Computed values

Compound  Case  Functional  Effective coordination number of Er  Mean bond length of Er [Å]  Effective coordination number of Hf  Mean bond length of Hf [Å]  Effective coordination number of O  Mean bond length of O [Å]
Pca2₁ HfO2 with 6.25% Er on cation sites, compensated by vacancies on 1.56% of O sites  clamped to the polar phase's (001) plane at +2% biaxial strain, in its own lowest orientation, one quasi-random Hf30Er2O63 cell  r2SCAN+rVV10  6.3  2.258  6.6  2.136  3.3  2.140